Relaxed structures from a DFT study of interstitial O near the interface of SiO2 on Si0.75Ge0.25(001) strained to Si

They can include metastable forms and reference structures, such as a clean host or a free molecule. Learned potentials proposed many of the starting structures, and made any amorphous part.

A periodic cell (Ge40H12O139Si226, charge -2), relaxed in HSE06:
417
Lattice="10.8886 10.8886 0 -10.8886 10.8886 0 0.5327 0.1803 30.2467" pbc="T T T"
O -8.065 8.193 0.171
O 2.826 8.193 0.169
O -2.557 2.707 0.273
O -2.559 13.597 0.271
Si 1.669 7.098 0.611
Si -6.945 9.314 0.645
Si 3.948 9.313 0.64
Si -6.466 15.016 0.639
Si 4.417 15.011 0.638
Si 1.668 17.985 0.61
Si -9.597 12.157 0.72
Si 1.289 12.16 0.717
Si -3.421 7.374 0.785
Si -1.73 9.109 0.757
Si 7.255 12.449 0.773
Si -3.634 12.45 0.775
Si -3.421 18.263 0.787
Si -1.729 19.998 0.761
Si -1.442 3.775 0.857
Si -1.443 14.666 0.853
Si 2.833 5.42 1.859
Si 2.831 16.308 1.859
Si -2.563 5.517 1.993
Si -5.298 8.2 1.956
Si 0.103 8.201 1.978
Si 5.591 8.2 1.956
Si -8.063 10.914 1.988
Si 2.827 10.915 1.98
Si -2.563 16.406 1.992
Si 0.103 19.087 1.979
Si -2.587 10.848 2.105
Si 8.3 10.849 2.107
Si -5.205 13.652 2.058
Si 5.683 13.65 2.056
Si 0.062 2.603 2.184
Si 0.06 13.495 2.181
Si 1.518 4.066 3.319
Si -6.678 6.777 3.27
Si 4.212 6.779 3.272
Si -6.674 12.29 3.328
Si 4.214 12.289 3.325
Si 1.515 14.955 3.317
Si -3.892 4.14 3.405
Si -1.181 6.805 3.385
Si -9.412 9.542 3.358
Si -4.025 9.549 3.413
Si 1.478 9.545 3.353
Si 6.862 9.548 3.415
Si -3.89 15.03 3.407
Si -1.182 17.692 3.386
Si -1.267 12.171 3.523
Si 9.621 12.17 3.525
Si -8.012 8.165 4.672
Si -2.586 8.184 4.718
Si 2.876 8.168 4.67
Si -8.008 13.643 4.721
Si 2.877 13.642 4.715
Si -2.586 19.071 4.72
Si -2.576 2.752 4.789
Ge 0.154 5.407 4.76
Ge 0.131 10.82 4.843
Ge -5.372 10.912 4.789
Ge 5.514 10.913 4.79
Si -2.574 13.64 4.788
Ge -5.349 16.335 4.751
Ge 0.153 16.294 4.761
Ge 5.537 16.333 4.751
Ge 0.129 21.706 4.845
Ge 1.541 6.825 6.141
Si -6.724 9.501 6.14
Si 4.163 9.501 6.142
Ge 1.541 17.71 6.144
Si -1.218 4.058 6.177
Ge -3.942 6.836 6.151
Si -1.272 9.477 6.192
Ge -9.366 12.278 6.159
Ge -3.955 12.293 6.185
Ge 1.522 12.28 6.159
Ge 6.932 12.293 6.187
Si -1.217 14.945 6.178
Si -6.691 14.965 6.159
Si 4.19 14.961 6.154
Ge -3.94 17.723 6.156
Si -1.273 20.362 6.195
Si -2.578 5.425 7.521
Si -5.342 8.196 7.533
Si 0.116 8.152 7.535
Si 5.545 8.194 7.534
Si -8.034 10.867 7.536
Si 2.851 10.867 7.538
Si -2.575 16.309 7.525
Si 0.116 19.036 7.538
Si 0.128 2.726 7.562
Si 2.878 5.438 7.551
Si -2.589 10.879 7.554
Si 8.298 10.876 7.555
Si -5.338 13.645 7.556
Si 0.126 13.612 7.565
Si 5.54 13.644 7.553
Si 2.877 16.32 7.553
Si 1.52 4.061 8.898
Si -1.239 6.791 8.881
Si 4.208 6.829 8.913
Si -3.967 9.531 8.901
Si 1.482 9.509 8.888
Si 6.922 9.525 8.902
Si -6.702 12.268 8.874
Si -1.252 12.26 8.922
Si 4.187 12.261 8.88
Si 9.64 12.257 8.915
Si 1.516 14.947 8.904
Si -3.931 14.965 8.901
Si 6.946 14.97 8.888
Si -1.236 17.674 8.886
Si 4.207 17.718 8.908
Si 1.485 20.395 8.883
Si -2.589 8.16 10.231
Si -2.594 19.037 10.232
Ge 0.116 5.405 10.266
Si 2.846 8.193 10.279
Ge -5.356 10.912 10.275
Ge 0.109 10.856 10.297
Ge 5.528 10.899 10.284
Si -8.004 13.619 10.28
Si -2.593 13.627 10.305
Si 2.88 13.612 10.283
Si 8.285 13.631 10.278
Ge -5.308 16.323 10.29
Ge 0.117 16.288 10.282
Ge 5.588 16.338 10.291
Si 2.853 19.082 10.276
Ge 0.121 21.75 10.29
Si -1.28 20.359 11.632
Si -1.252 4.059 11.673
Ge -3.91 6.843 11.717
Ge 1.515 6.784 11.678
Si -1.289 9.475 11.656
Si 4.167 9.544 11.692
Si -6.732 9.57 11.674
Ge -9.35 12.25 11.691
Ge 1.534 12.24 11.697
Ge -4.005 12.308 11.724
Ge 6.9 12.298 11.71
Si -6.661 14.95 11.691
Si -1.24 14.95 11.712
Si 4.226 14.958 11.677
Ge -3.912 17.705 11.711
Ge 1.514 17.682 11.683
Si 0.123 2.725 13.013
Si 0.054 8.105 13.016
Si 5.537 8.198 13.021
Si -5.334 8.266 13.008
Si -2.665 10.821 13.001
Si 8.24 10.807 12.984
Si 0.048 19.001 13.016
Si -2.54 5.428 13.094
Si 2.9 5.408 13.059
Si -8.002 10.909 13.148
Si 0.141 13.597 13.05
Si -2.568 16.299 13.12
Si 2.926 16.315 13.062
Si 2.859 10.871 13.151
Si -5.367 13.666 13.183
Si 5.531 13.675 13.152
Si 9.626 12.17 14.235
Si -1.286 12.177 14.267
Si 1.433 20.332 14.308
Si 1.557 4.009 14.364
Si 4.261 6.819 14.389
Si 1.44 9.39 14.355
Si 6.888 9.507 14.407
Si 1.559 14.94 14.388
Si 4.265 17.787 14.361
Si -1.229 6.796 14.504
Si -4.04 9.575 14.462
Si 4.182 12.304 14.545
Si -3.933 15.01 14.53
Si 6.977 15.021 14.483
Si -1.255 17.698 14.49
Si -6.759 12.366 14.593
Si 0.016 10.743 15.585
Si 10.921 10.765 15.596
Si 2.834 8.094 15.74
Si -2.527 13.527 15.721
Si 8.379 13.533 15.661
Si 2.819 19.064 15.702
Ge 0.253 5.396 15.778
Ge -5.112 5.752 15.825
Si -2.629 8.226 15.781
Si 8.249 8.211 15.811
Ge 0.213 16.306 15.781
Si 3.119 3.176 15.93
Ge 5.714 5.678 15.903
Ge 5.593 10.91 15.869
Si 3.02 13.857 15.928
Ge -5.305 11.02 15.957
O -9.789 11.746 16.343
O 1.078 11.767 16.299
Si -0.806 3.618 16.916
Si -0.802 14.517 16.944
Si -6.919 9.645 17.086
Si 3.996 9.602 17.072
Si -1.479 9.752 17.079
Si 9.413 9.758 17.058
Si 7.305 12.054 17.113
Si 4.204 15.498 17.055
Si 1.814 17.472 17.096
Si 1.879 6.475 17.173
Si -3.567 12.115 17.286
Si 0.853 2.057 17.399
O 2.311 2.742 17.364
Si 0.809 12.906 17.42
O 2.322 13.511 17.426
Ge 6.944 7.14 17.516
Ge -3.95 7.191 17.49
Si 4.456 4.666 17.569
O -2.51 10.89 17.64
O 8.38 10.921 17.614
O 3.023 16.495 17.621
H 3.053 10.538 17.743
O 3.026 5.519 17.805
H -7.879 10.511 17.818
O -5.851 14 17.81
H -1.264 3.993 18.266
H -1.184 14.908 18.308
O 5.016 14.876 18.323
O 1.094 7.179 18.417
O -0.889 8.941 18.379
O 6.8 12.916 18.405
O 1.099 18.111 18.407
O -0.886 19.864 18.373
Si -5.552 8.58 18.603
Si 5.372 8.587 18.613
O -3.837 12.951 18.618
O 0.364 1.337 18.774
O 0.316 12.141 18.76
O -5.524 15.973 18.899
Si -4.673 14.433 19.002
O -3.347 4.48 19.136
Si -0.252 7.66 19.14
Si 6.317 14.302 19.076
O -3.183 15.278 19.15
Si -0.265 18.571 19.136
O -1.301 6.413 19.193
O -1.288 17.321 19.191
Si -2.88 6.029 19.365
Si -2.867 16.844 19.358
O -4.95 9.857 19.458
O 5.968 9.885 19.463
O -6.121 7.544 19.757
O 4.656 7.676 19.768
Si 0.026 1.308 20.34
Si 0.028 12.149 20.341
O -5.131 14.015 20.52
O 0.158 8.149 20.628
O 5.839 14.009 20.577
O 0.168 19.077 20.616
O -1.547 12.091 20.734
O 9.32 12.109 20.693
Si -5.258 10.435 20.942
O -10.202 10.837 20.948
O 0.697 10.792 20.942
O 0.675 13.506 20.902
O -3.131 17.218 20.945
O 0.597 2.67 20.96
O -3.143 6.324 20.958
Si 5.647 10.437 20.95
O -6.271 11.677 21.013
O 4.638 11.698 20.997
O 3.194 2.945 21.249
O 3.258 13.89 21.232
Si -6.31 7.692 21.36
Si 4.56 7.728 21.372
Si 4.712 13.25 21.437
Si -6.202 13.255 21.397
O 1.598 5.012 21.645
Si 0.034 9.453 21.569
O -3.859 10.908 21.575
O 7.032 10.959 21.578
O 1.589 15.874 21.641
Si 0.037 20.374 21.562
O 3.057 18.167 21.715
Si 1.753 3.387 21.813
O 3.045 7.327 21.775
O -5.951 9.216 21.775
O 4.959 9.246 21.813
O -1.547 9.718 21.812
O 9.345 9.749 21.816
Si -2.302 11.15 21.819
Si 8.594 11.18 21.812
Si 1.782 14.255 21.787
O -5.351 6.704 22.202
O 5.533 6.726 22.174
Si -3.861 6.128 22.396
Si -3.872 17.014 22.361
Si 2.33 16.99 22.543
Si 2.335 6.115 22.562
O -3.907 4.574 22.87
O -5.702 13.437 22.942
O -3.925 15.466 22.851
O 0.757 9.184 22.981
O 5.21 13.435 22.97
O 0.762 20.092 22.973
O 1.485 2.901 23.329
O -2.139 11.812 23.28
O 8.757 11.86 23.266
O 1.536 13.729 23.292
O 3.469 5.283 23.361
O 3.462 16.165 23.355
O -3.149 6.968 23.589
O 1.339 17.628 23.639
O -3.169 17.848 23.577
O 1.333 6.725 23.672
Si -4.708 14.391 23.776
Si 6.198 14.398 23.811
H 1.978 14.154 24.03
H 1.974 3.299 24.052
Si 0.655 18.998 24.146
Si 0.663 8.103 24.167
O -0.862 7.79 24.522
O -0.869 18.671 24.48
O -3.696 13.448 24.617
Si -2.809 12.105 24.705
Si 8.099 12.111 24.706
O 7.204 13.456 24.651
Si 3.931 5.126 24.883
Si -2.298 7.242 24.933
O -5.562 15.223 24.881
O 5.324 15.238 24.887
Si 3.918 16.016 24.881
Si -2.306 18.124 24.906
O 7.198 10.822 25.15
O -3.711 10.821 25.166
O 1.378 8.687 25.476
O 1.362 19.562 25.469
O 2.747 4.239 25.562
O 4.082 6.573 25.572
O 2.739 15.119 25.552
O 4.064 17.463 25.566
O -1.588 12.362 25.737
O 9.321 12.358 25.736
O -2.139 16.735 25.744
O -2.146 5.844 25.754
O -2.954 8.379 25.894
O 7.946 8.379 25.877
O -5.462 8.844 25.971
O 5.438 8.849 25.968
Si 6.886 9.574 26.143
H -8.053 10.625 26.107
H 2.851 10.637 26.124
Si -4.016 9.574 26.155
O 0.763 2.704 26.406
O 0.757 13.587 26.394
Si -8.755 9.456 26.646
Si -6.355 7.67 26.657
Si 4.547 7.673 26.657
Si 2.149 9.464 26.656
Si 2.03 14.469 26.846
Si -0.734 2.252 26.864
Si 2.036 3.588 26.852
Si -0.742 13.14 26.859
O -1.528 3.63 27.214
Si -1.913 5.209 27.222
O -1.524 14.524 27.211
Si -1.909 16.103 27.213
O -7.665 8.402 27.267
O 3.239 8.407 27.27
O 6.925 10.206 27.645
O -7.763 13.536 27.58
O 3.122 13.529 27.572
O -3.977 10.197 27.659
O -5.58 15.057 27.661
O 5.304 15.05 27.659
O 1.62 4.79 27.836
O -5.506 6.844 27.776
O 5.396 6.853 27.781
O 1.086 9.967 27.773
O 1.618 15.672 27.83
O 1.073 20.852 27.763
O -0.705 6.041 27.941
O -0.7 16.934 27.932
O -3.287 5.388 28.048
O 5.363 12.349 27.997
O -5.523 12.354 27.999
O -3.279 16.282 28.044
O -0.552 12.079 28.079
O 10.337 12.081 28.085
Si -6.315 13.736 28.258
Si 4.568 13.729 28.257
Si 6.023 16.35 28.332
Si -4.857 16.355 28.333
Si -4.737 11.136 28.735
Si 6.159 11.133 28.727
Si 0.577 5.543 28.804
Si 0.13 10.782 28.789
Si 11.019 10.781 28.79
Si 0.578 16.43 28.798
O -0.963 9.76 29.424
O 9.926 9.763 29.429
O 1.387 6.736 29.529
O 1.392 17.621 29.525
H -3.167 7.311 29.599
O -5.781 10.212 29.559
O 5.12 10.202 29.551
H -3.165 18.203 29.6
O -3.666 11.836 29.713
O 7.225 11.837 29.707
O -6.477 14.047 29.839
O 4.406 14.042 29.837
O 0.018 4.478 29.87
O 0.014 15.368 29.865
O -5.1 16.264 29.94
O 5.779 16.261 29.938
H 2.392 2.399 30.01
H 2.383 13.287 30.001
O -9.915 11.258 30.077
O 0.96 11.262 30.084
